Q: What does MGGAC give for orthorhombic ZnSiSbAs in I2₁2₁2₁, No. 24?
A: The electron effective mass is 0.21 m0.

Task: estimate the r2SCAN meta-GGA result for Ag2GaBSe3S in P1.
Answer: electron effective mass 0.16 m0

Task: estimate the r2SCAN meta-GGA result for Ga3Al2PAs4 in R3m.
Answer: electron effective mass 0.19 m0

Q: What does r2SCAN meta-GGA give for tetragonal CaBeSe₂ in I4̄2d, No. 122?
A: The electron effective mass is 1.22 m0.

Task: estimate the TASK result for rhombohedral AgRhS₂ in R3̄m, No. 166.
Answer: electron effective mass 0.31 m0

Task: estimate the r2SCAN+D3(BJ) result for orthorhombic CsMgAgO₂ in Cmme, No. 67.
Answer: electron effective mass 0.74 m0

Q: What does r2SCAN+D3(BJ)-ATM give for monoclinic LuInTa₂O₈ in Cm, No. 8?
A: The electron effective mass is 1.33 m0.

Task: estimate the HISS result for Fr2Na3Cl5 in C2/m.
Answer: electron effective mass 0.38 m0